Calculated properties

According to HSE06@PBE, O4SnZr [P-3m1, #164] (-1.5% (0001) biaxial strain) has a theoretical E_gap of 3.9 eV.

According to DFT-r2SCAN, a 2D slab of S2Se2SiSn (remark: doubtful) has a VBM depth below vacuum of 6.3 eV.